Formula & Symmetry & Case & Theory & Remark & Result & experiment \\
\hline
Cu$_4$InAu$_3$Sn$_4$ intermetallic & No. 99 & - & DFT (PBE) & - & lattice constant a 4.300 Å; lattice constant c 12.67 Å & - \\
rock salt LiCl & - & (001)-oriented surface, t$_{film}$ = 12.9 Å & PBE+D3 & - & surface energy 0.4 J/m² & - \\
permingeatite (Cu$_3$SbSe$_4$) & - & (100)-oriented surface, t$_{film}$ = 14.1 Å & WC & doubtful: the cell's symmetry or starting geometry may have kept it from a lower structure & work function 5.3 eV & - \\
cadmium zinc oxide (CdZnO$_2$) & No. 156 & N substituting for O (next to 3 Cd and 1 Zn), -2.4% biaxial strain in the (0001) plane (indexed on the ordered cell), 25% N doping & DFT (PBE) & doubtful: the moment doesn't fit the electron count, so bands are partly filled on this k-mesh & net spin moment of the cell 0.802 μB; largest spin moment on one atom 0.483 μB & - \\
Sb$_2$Se$_3$ & No. 62 & - & HSE06@PBE & - & calculated band gap 1.2 eV & band gap 1.2 eV (300 K) \\
FeB-type TiSi & Pnma & Sc substituting for Ti, 25% Sc & RPBE & - & density of states within about 0.4 eV of the Fermi level 0.505 states/eV per atom & - \\
Ti$_3$CN$_2$ & No. 164 & - & MACE-MPA-0 (machine-learned potential) & - & volume 10 Å³ per atom & - \\
sodium tantalum niobium oxide (Na$_2$TaNbO$_6$) & No. 146 & - & DFT (PBEsol) & - & shear modulus (Hill average) 66.04 GPa; Young's modulus (Hill average) 168.7 GPa; elastic constant C11 232.3 GPa; elastic constant C12 74.29 GPa; elastic constant C13 76.21 GPa; elastic constant C33 218.2 GPa & - \\
GeSi5N8 & I-4 & neutral Ge-on-Si antisite (site 1 of 2), 28-atom cell, from the pure elements & PBEsol+D3(BJ) & doubtful: it includes the strain energy of another functional's geometry & formation energy 2.7 eV & - \\
Cs2RbSn3I9 & P-3m1 & - & DFT (PBE) & - & density 4.147 g/cm³; mean distance to the nearest neighbour 3.392 Å; lattice constant a 8.873 Å; lattice constant c 10.86 Å; mean distance from Cs to its 12 nearest neighbours 4.441 Å; mean distance from Rb to its 12 nearest neighbours 4.425 Å & - \\
Ga$_6$In$_2$As$_5$N$_3$ & No. 6 & - & PET-MAD-S 1.6 (machine-learned potential) & - & formation energy -0.2 eV per atom & - \\
bcc Au & - & (110)-oriented surface, t$_{film}$ = 11.7 Å & DFT (PBE) & - & density of states within about 0.2 eV of the Fermi level 0.314 states/eV per atom & - \\
SnSi$_3$C$_2$Ge$_2$ & No. 6 & - & PET-MAD-S 1.6 (machine-learned potential) & - & formation energy 0.3 eV per atom & - \\
InAlGaScO$_6$ & No. 146 & Pb substituting for Sc, 1 out of 4 & MACE-MPA-0 (machine-learned potential) & - & substitution energy 7.1 eV & - \\
SnCN$_2$H$_5$Br$_3$ & No. 38 & - & PBEsol+D3 & - & formation energy -0.7 eV per atom & - \\
Ba2N2C2S2ICl & Pm & - & MACE-MPA-0+D3(BJ) (machine-learned potential) & - & formation energy -1.2 eV per atom & - \\